Computed values

- orthorhombic ordered MgS₀.₄Se₀.₆ (Imm2): r²SCAN (remark: without LO-TO splitting) highest zone-center phonon frequency 368 cm-1